Calculated properties

With r2SCAN-D4//ωB97X-D3(BJ), we obtain for gaseous WCl3(OH) (name: trichloro(hydroxo)tungsten) (remark: the singlet is spin-contaminated, so the true gap is probably about twice this) a singlet–triplet electronic energy gap (ES − ET) of 0.33 eV.
With DFT (r2SCAN), we obtain for a water molecule taken up intact or as two OH groups by a loosely packed amorphous InGaZnO4 network of density 5.53 g/cm³ (at a site beside a void where it rests at charge 0 as two hydroxyls, with O bonded to Ga at 1.94 Å, In at 2.27 Å, and O bonded to Zn at 1.94 Å, In at 2.09 Å) (remark: a learned potential made the glass; not checked against measurements, and a related check on crystals missed; one site in one model) an energy difference ΔE (two hydroxyls minus intact molecule) of -0.45 eV.
Calculations on Br atom elimination from FeBr(CO) upon gas-phase electron capture to leave the Fe(CO)⁻ anion with B2GP-PLYP-D3(BJ)//ωB97X-D3(BJ) (remark: not checked against measurements) yield a thermodynamic threshold energy at 0 K of 3.65 eV.
With B2GP-PLYP-D3(BJ)//ωB97X-D3(BJ), we obtain for the gas-phase dissociative ionization e⁻ + MnH(CO)5 → MnH(CO)4 + CO⁺ + 2 e⁻ (remark: not checked against measurements) a thermodynamic threshold energy at 0 K of 16.32 eV.
With B2GP-PLYP-D3(BJ)//ωB97X-D3(BJ), we obtain for e + CoH(CO)2 → CO + CoH(CO)+ + 2e (dissociative ionization, gas phase) (remark: not checked against measurements; a ground state's spin is unsure) a thermodynamic threshold energy at 0 K of 9.54 eV.
Calculations on Ti-doped rocksalt Al0.67Sc0.33N with Ti on 6.25% of cation sites and charge-compensating cation vacancies on 2.08% (unstressed, disorder represented by a single Al28Sc16Ti3N48 quasirandom cell) with r2SCAN+rVV10 yield an average volume per cation of 18.88 Å^3.
Calculations on a single gas-phase pair of neutral Br and Tc atoms (vs. Ecm, classical scattering on the repulsive part of V(r), lowest state found) with scalar-relativistic Hartree-Fock (remark: not checked against measurements) yield a MTCS at 100 eV of 4.78 Å², a MTCS at 300 eV of 3.00 Å², a MTCS at 1000 eV of 1.59 Å² and a MTCS at 3000 eV of 0.837 Å².
Calculations on the initial uptake of bis(ethylcyclopentadienyl)ruthenium after the inhibitor diethyl sulfide (100 Pa; a full layer wherever it stays) on pristine Cu(111) against a methylated amorphous SiO2 model of SiOCH bearing 2.8 Si-CH3 and 1.4 OH groups per nm² (precursor pressure of 10 Pa) with transition-state theory on optB88-vdW//r2SCAN+rVV10 (no better than guessing on published processes) (remark: r2SCAN+rVV10 missed its lab check on sticking probabilities; first steps on ideal surfaces, not a film's selectivity; one patch of a glass that a learned potential made; the limits are for a further step that takes 1 s or no time; the slab may have a lower form; this approach missed its lab check on selectivity; uptake on Cu(111) is rough; uptake on SiOCH may be too high) yield a lower limit of log10 r_uptake(Cu(111)) − log10 r_uptake(SiOCH) at 150 °C of 9.4, a lower limit of log10 r_uptake(Cu(111)) − log10 r_uptake(SiOCH) at 250 °C of 9.8, a lower limit of log10 r_uptake(Cu(111)) − log10 r_uptake(SiOCH) at 350 °C of 7.6, a log10(uptake rate on Cu(111) / uptake rate on SiOCH) at 150 °C, upper limit of 18.1, a log10(uptake rate on Cu(111) / uptake rate on SiOCH) at 250 °C, upper limit of 13.2 and a log10(uptake rate on Cu(111) / uptake rate on SiOCH) at 350 °C, upper limit of 10.4.
With transition-state theory on optB88-vdW//r2SCAN+rVV10, we obtain for Mo(CO)6 adsorbed on a full inhibitor layer of butylphosphonic acid (bound by BuPO3H2 → PC4H10O3* + ½ H2; 5.9 per nm²) on Mo (110), bare (cell footprint 1.54 nm², gas pressure set to 10 Pa) (remark: not checked against measurements; its electronic state is in doubt; with estimated vibrations) a log10(equilibrium coverage) of the molecularly adsorbed species at 250 °C, as a fraction of sites and with reactions neglected of -8.9.
With r2SCAN+rVV10, we obtain for the band of the O-H stretch of hydrogen-bonded OH bonded to Si (one mode per cell) at the reacting site after the step O-H* + O-HfCl3* → (O)2HfCl2* + HCl (earlier: HfCl4 binds at O-H and loses Cl as HCl) on SiO2 (amorphous, surface OH: 4.1 nm⁻²) (1.5 nm² surface cell) (remark: such values missed their lab check in r2SCAN+rVV10; one small patch, and a learned potential made the glass; the product may have lower forms) an ω_harm of 3565 cm-1 and a harmonic freq. (deuterated, H → D) of 2600 cm-1.
Calculations on OH adsorbed on fluorinated anatase TiO2(101), with 5.2 terminal F and 5.2 bridging F per nm² (coverage 0.86 per nm², intact) with ωB97M-V//r2SCAN+rVV10 (remark: not checked against measurements) yield an adsorption energy (negative if bound) of -0.04 eV.
With RPBE on rescaled r2SCAN geometries, we obtain for a free-standing 0.72 nm thick (100) film of NiAl (Pm-3m) (5 atomic layers, both faces Al-terminated, with 6.1 N atoms/nm² adsorbed in an ordered layer on the top face, 300 K, current along [010]) (remark: not checked against measurements) a Sharvin conductance per unit width of 8.02 G₀/nm, a conductance per unit cross-section in the ballistic limit of 0.852 ×10¹⁵ S/m², a per-area ballistic conductance ratio (G/A)/(G/A)_bulk of 0.883 and a σ/σ_bulk (same constant τ) of 0.683.